Simulation summary

BeGeAs2 [I-42d], temperature: 300, mass of: Be, mass: 65.4
functional: Boltzmann equation in r2SCAN, with Be's mass set to 65.4
mean lattice thermal conductivity at 300 K by the Boltzmann equation in r2SCAN, with one element's mass changed: 37.30 W/(m K)
lattice thermal conductivity in its best direction at 300 K by the Boltzmann equation in r2SCAN, with one element's mass changed: 37.43 W/(m K)
lattice thermal conductivity in its worst direction at 300 K by the Boltzmann equation in r2SCAN, with one element's mass changed: 37.05 W/(m K)
ratio of the best direction's lattice thermal conductivity to the worst's at 300 K by the Boltzmann equation in r2SCAN, with one element's mass changed: 1.01
mean lattice thermal conductivity with one isotope of each element at 300 K by the Boltzmann equation in r2SCAN, with one element's mass changed: 38.29 W/(m K)
mean width of the phonons, as a share of their frequency, at 300 K by the Boltzmann equation in r2SCAN, with one element's mass changed: 0.35 %

schafarzikite-type MgSb2O4, temperature: 300, grain: 20, mass of: Sb, mass: 300.0
functional: Boltzmann equation in r2SCAN, with Sb's mass set to 300
mean lattice thermal conductivity at 300 K by the Boltzmann equation in r2SCAN, with one element's mass changed: 4.00 W/(m K)
lattice thermal conductivity in its best direction at 300 K by the Boltzmann equation in r2SCAN, with one element's mass changed: 5.71 W/(m K)
lattice thermal conductivity in its worst direction at 300 K by the Boltzmann equation in r2SCAN, with one element's mass changed: 3.15 W/(m K)
ratio of the best direction's lattice thermal conductivity to the worst's at 300 K by the Boltzmann equation in r2SCAN, with one element's mass changed: 1.82
mean lattice thermal conductivity with one isotope of each element at 300 K by the Boltzmann equation in r2SCAN, with one element's mass changed: 4.08 W/(m K)
mean width of the phonons, as a share of their frequency, at 300 K by the Boltzmann equation in r2SCAN, with one element's mass changed: 1.87 %